DFT results

r2SCAN on r2SCAN+rVV10 geometries gives a free-standing (011) slab of polar orthorhombic (Pca21) HfO2 with 8 cation layers (c as the polar axis, unpassivated, surface polarity assigned as cleaved) (remark: not checked against measurements; the film left that phase as it relaxed, and what it became depends on the search) an excess energy per surface area (mean of both faces, relative to the crystal) of 1.501 J/m², an energy relative to the bulk monoclinic (P21/c) phase of 496.6 meV per cation and a vacuum level at the polarization's positive face minus that at its negative face of 0.00 eV.

r2SCAN+rVV10 predicts that an m-ZrO2 (-101) slab in vacuum (P21/c, 3 cation layers) (clean slab) (remark: not checked against measurements; the film left that phase as it relaxed, and what it became depends on the search) has an excess energy per surface area (mean of both faces, relative to the crystal) of 1.495 J/m², an energy relative to the bulk monoclinic (P21/c) phase of 1100.2 meV per cation and a magnitude of the difference between its faces' vacuum levels of 0.00 eV.

r2SCAN on r2SCAN+rVV10 geometries gives a free-standing (001) slab of polar orthorhombic (Pca21) Hf0.5Zr0.5O2 with 6 cation layers (polar axis c, Hf and Zr in alternate planes, with 1 × (O added as a peroxide) on each face per 26 Å² cell, faces named by its polarization as cut) (remark: not checked against measurements; the film left that phase as it relaxed, and what it became depends on the search) an excess energy per surface area (mean of both faces, relative to the crystal and free O2 at 0 K) of 1.559 J/m², an energy relative to the bulk monoclinic (P21/c) phase and free O2 at 0 K of 484.1 meV per cation and a vacuum level at the polarization's positive face minus that at its negative face of 0.00 eV.